Calculated properties

compound  space group  case  theory  remark  result
cubic ZnGa2O4(110)/cubic La2O3(110) interface  -  -  r2SCAN+rVV10  -  work of separation 1.44 J/m²; shortest distance across 1.86 Å; interface dipole 2.34 eV
bilayer with PtS2 on top of Mo0.25W0.75S2  -  -  r2SCAN+rVV10 with HSE06 band edges  this method failed a lab check: barrier for holes  hole barrier from the lower sheet into the upper 0.929 eV
monoclinic Ba2ZnO3(001)/cubic ZnS(110) interface  -  -  r2SCAN+rVV10  -  work of separation 1.02 J/m²; shortest distance across 1.90 Å; interface dipole -2.24 eV
P63/mmc Pm(0001) on Fm-3m BaF2(111)  -  -  r2SCAN+rVV10 with HSE06 band edges  this method failed a lab check: a barrier's change between two metals on one substrate; 4f levels left out  electron barrier 1.33 eV; hole barrier 7.51 eV
bilayer with WS2 on top of MoSi2N4  -  -  HSE06 with r2SCAN's spin-orbit shift  -  calculated lower sheet's gap 2.40 eV; calculated upper sheet's gap 2.04 eV
tetragonal ZrSiSe(001)/SiO2(110) [I-42d] interface  -  -  r2SCAN+rVV10  this method failed a lab check: work of separation  work of separation 1.17 J/m²
La2SnSe  I4_1/amd  -  r2SCAN+rVV10  -  volume 31.9 Å³/atom
hexagonal C(0001)/monoclinic Ga2O3(100) interface  -  -  r2SCAN+rVV10  this method failed a lab check: work of separation  work of separation 0.376 J/m²
cubic YH2(111)/orthorhombic GeS(100) interface  -  -  r2SCAN+rVV10  -  shortest distance across 2.51 Å; interface dipole -0.715 eV
hexagonal ZnO(11-20)/monoclinic Y2MoO6(100) interface  -  -  r2SCAN+rVV10  -  work of separation 1.67 J/m²; shortest distance across 1.92 Å; interface dipole 0.358 eV
P63/mmc SrCuAs(10-12) on I-42d CuInSe2(110)  -  -  r2SCAN+rVV10 with HSE06 band edges  -  valence offset (film less substrate) 0.797 eV; conduction offset (film less substrate) 0.580 eV
Sc5Ge3  P63/mcm  (11-22) surface  r²SCAN  -  surface energy 1.45 J/m2
I222 Ag2BaSnS4(010) on P21/c Ba3P14(011)  -  -  r2SCAN+rVV10 with HSE06 band edges  -  valence offset (film less substrate) 0.138 eV; conduction offset (film less substrate) -0.976 eV
cubic Nb(100)/tetragonal In2S3(001) interface  -  -  r2SCAN+rVV10  -  shortest distance across 2.48 Å; interface dipole -1.31 eV
orthorhombic Cr3C(010)/cubic TiC(100) interface  -  -  r2SCAN+rVV10  -  work of separation 4.42 J/m²; shortest distance across 1.90 Å; contact potential 0.0668 eV
K0.5Na0.5NbO3/SrZrO3 on SrSnO3(001)  -  -  a dielectric-dependent hybrid with spin–orbit coupling  -  hole barrier from the first layer into the second 0.673 eV; calculated first layer's gap 2.87 eV; calculated second layer's gap 5.89 eV